- KICl2 (11-20) (space group No. 194), 7.5 Å film: PBEsol EA 3.67 eV